DFT results

| Compound | Space group | Method | Result |
|---|---|---|---|
| CoRuPt2Ni4 | Pmmm | SevenNet-l3i5 (machine-learned potential) | shear modulus (Hill average) 83.01 GPa; Young's modulus (Hill average) 220.9 GPa; Poisson's ratio (Hill average) 0.331; longitudinal speed of sound in a polycrystal 5.025 km/s; transverse speed of sound in a polycrystal 2.527 km/s; elastic Debye temperature 363.2 K |
| ordered CsBr0.5I0.5 | P4/mmm | BLYP | shear modulus (Hill average) 4.76 GPa; Young's modulus (Hill average) 12.29 GPa; elastic constant C11 15.88 GPa; elastic constant C12 9.29 GPa; elastic constant C13 3.82 GPa |
| MnFe5Co | Cm | SevenNet-l3i5 (machine-learned potential) | shear modulus (Hill average) 58.13 GPa; Young's modulus (Hill average) 155.6 GPa |
| Mg3CdHg2Te6 | Pm | SevenNet-l3i5 (machine-learned potential) | shear modulus (Hill average) 11.24 GPa; Young's modulus (Hill average) 30.15 GPa; Poisson's ratio (Hill average) 0.342; longitudinal speed of sound in a polycrystal 2.991 km/s; transverse speed of sound in a polycrystal 1.467 km/s; elastic Debye temperature 148.8 K |